FeRh3Al2 (P4/mmm), -1.5% uniaxial strain along [100]
functional: r2SCAN meta-GGA
minimum optical phonon frequency ω_min at the Γ point (imaginary modes negative): 119.7 cm^-1